Computed values

Compound  Space group  Functional  Result
Y4Al3Sn  Pmm2  r2SCAN  average partial charge on yttrium by Bader partitioning 1.51 e; average partial charge on aluminum by Bader partitioning -1.28 e; average partial charge on tin by Bader partitioning -2.22 e
MoAc2SbO8  P-1, No. 2  r²SCAN+U  volume per atom 16.1 Å3/atom
In3AgY2  P3m1, No. 156  r2SCAN  elastic tensor component C11 131 GPa; elastic tensor component C12 58.2 GPa; elastic tensor component C13 35.0 GPa; elastic tensor component C33 100 GPa; elastic tensor component C44 50.6 GPa; elastic tensor component C14 2.8 GPa
TbTlP2Se6  P2_1, No. 4  r²SCAN+rVV10  VB1–VB2 splitting 0.09 eV
RuMnBa4O8  Cmmm, No. 65  r²SCAN+U  conduction-band density-of-states effective mass 1.1 mₑ; CB effective density of states at room temperature 3e+19 per cm³; splitting between the lowest CB and the next like-spin CB 0.17 eV; effective mass of a hole (m*_h) 0.59 mₑ; density-of-states mass m_d* for holes 1.8 mₑ; effective DOS N_v (T = 300 K) 6.2e+19 per cm³
Hf2IrGe  P21/m  r2SCAN  ρλ along the worst axis 17.6 ×10⁻¹⁶ Ω m²
C4H4N6O2  P2_1/c, No. 14  r²SCAN+rVV10  principal EFG component V_zz at the O site -13.8 ×10²¹ V/m²; O quadrupolar asymmetry parameter η_Q 0.46; absolute value of eQV_zz/h at the oxygen nucleus 8.53 MHz; O NQR frequency ν_NQR (highest line) 2.46 MHz
Ta2NiSe6  C2/m  r²SCAN+rVV10  average interband contribution to Im(ε) in the 800–2500 nm range 5.7